Crystal & Case & Theory & Remark & Result \\
\hline
amorphous SiO2 with 4.1 OH per nm² & reaction O-Si(SiCl3)Cl2* + H2O → O-Si(SiCl3)Cl(OH)* + HCl (co-reactant's ligand exchange; following O-H* + Si2Cl6 → O-Si(SiCl3)Cl2* + HCl; the grafted Si is bonded to one O of the surface; SiCl3 = trichlorosilyl), 1.45 nm² cell & ωB97M-V//r2SCAN+rVV10 with a CCSD(T) cluster correction & not checked against measurements; one patch of a glass that a learned potential made & reactant adsorption energy (negative if bound) -0.49 eV; reaction energy from separated reactants to separated products -0.28 eV; reaction energy from separated reactants to adsorbed products, before desorption -0.48 eV; desorption energy of the gaseous product 0.20 eV \\
clean Ge(3 ML)/Si(001)-(2×1) & reaction PH3(g) → PH2* + H* (dissociative adsorption) at the two atoms of one dimer (bare Ge and bare Ge), periodic surface cell, 2.36 nm² & rev-vdW-DF2//r2SCAN+rVV10 & not checked against measurements & reactant adsorption energy (negative if bound) -0.83 eV; product energy referenced to the separated reactants -1.16 eV \\
hydroxylated monoclinic HfO2(-111), with 2.3 terminal OH and 2.3 bridging OH per nm² & reaction O-H* + TiCl4 → O-TiCl3* + HCl (first ligand exchange), 1.31 nm² cell & ωB97M-V//r2SCAN+rVV10 & not checked against measurements & reactant adsorption energy (negative if bound) -1.98 eV; reaction energy from separated reactants to separated products -1.96 eV; reaction energy from separated reactants to adsorbed products, before desorption -2.27 eV; desorption energy of the gaseous product 0.31 eV \\
otherwise H-covered Ge(110) & reaction NH3(g) → NH2* + H* (dissociative adsorption) at two bonded surface atoms (bare Ge and bare Ge), 1.36 nm² cell & rev-vdW-DF2//r2SCAN+rVV10 & not checked against measurements & reactant adsorption energy (negative if bound) -1.02 eV; product energy referenced to the separated reactants -0.80 eV \\
β-Si$_{3}$N$_{4}$(0001) terminated with 6.0 NH$_{2}$ and 6.0 NH groups per nm² & reaction N-Ta(NtBu)(NEt2)2* + NH3 → N-Ta(NtBu)(NH2)(NEt2)* + HNEt2 (co-reactant's ligand exchange; following N-H* + Ta(NtBu)(NEt2)3 → N-Ta(NtBu)(NEt2)2* + HNEt2; the grafted Ta is bonded to one NH of the surface), periodic surface cell, 1.50 nm² & rev-vdW-DF2//r2SCAN+rVV10 & not checked against measurements & reactant adsorption energy (negative if bound) -0.49 eV; reaction energy from separated reactants to separated products 0.15 eV; energy change from the separated reactants to the separated products, at the energetically preferred site found 0.11 eV; reaction energy from separated reactants to adsorbed products, before desorption 0.18 eV; desorption energy of the gaseous product -0.03 eV \\
stepped 4H-SiC(000-1) surface with bilayer steps, H-terminated except at the reaction site & reaction Si2H6(g) → SiH3* + SiH3* (dissociative adsorption; SiH3 goes to the C atom and SiH3 to the Si atom) at an atom of a step's edge and a top atom bonded to it (bare Si and bare C), periodic surface cell, 2.62 nm² & HSE06-D3(BJ)//r2SCAN+rVV10 & not checked against measurements & reactant adsorption energy (negative if bound) -0.85 eV; reaction energy for the lowest-energy site found, from separated reactants to product -3.33 eV \\
fluorinated monoclinic ZrO2(-111), with 18.0 F per nm² & ligand transfer F* + AlCl3 → Cl* + AlFCl2, which hands Cl to a top Zr atom (originally bonded to 5 F and 3 O), 1.33 nm² cell & r2SCAN+rVV10 & not checked against measurements; the starting site has a lower form; the surface is metastable, as it has a lower form & reactant adsorption energy before reaction (negative means binding) -1.50 eV; reaction energy from the separated reactants to the separated products 0.17 eV; reaction energy from the separated reactants to the adsorbed products, before desorption -0.81 eV; product desorption energy 0.98 eV \\
H-terminated Si(111) with one H per top-layer Si atom & etch step (*Si)2SiBr2 + Br(g) → (*Si)SiBr3 + *Si• (Br• breaking the Si-Si back bond; once the site has reacted with 1 HBr), 1.15 nm^2 surface supercell & RPBE//r2SCAN+rVV10 & not checked against measurements; without the halogen atom's spin-orbit coupling & reactant adsorption energy before reaction (negative means binding) -0.22 eV \\
amorphous Al$_{2}$O$_{3}$ surface with an F coverage of 7.2 nm⁻² & ligand transfer F* + AlCl(CH3)2 → CH3* + AlFCl(CH3), which hands CH3 to a top Al atom (originally bonded to 2 O and 2 F), 1.11 nm^2 surface supercell & rev-vdW-DF2//r2SCAN+rVV10 & not checked against measurements; one patch of a glass that a learned potential made; the surface is metastable, as it has a lower form & reactant adsorption energy before reaction (negative means binding) -1.71 eV; reaction energy from the separated reactants to the separated products -0.15 eV; reaction energy from the separated reactants to the adsorbed products, before desorption -1.25 eV; product desorption energy 1.10 eV \\
fluorinated β-Ga$_{2}$O$_{3}$(010) with 11.6 F/nm² & ligand transfer F* + SnCl4 → Cl* + SnFCl3, which hands Cl to a top Ga atom (originally bonded to 3 F and 2 O), 1.37 nm^2 surface supercell & HSE06-D3(BJ)//r2SCAN+rVV10 & not checked against measurements; the surface is metastable, as it has a lower form & reactant adsorption energy before reaction (negative means binding) -1.33 eV; reaction energy from the separated reactants to the separated products -0.10 eV; reaction energy from the separated reactants to the adsorbed products, before desorption -1.47 eV; product desorption energy 1.37 eV \\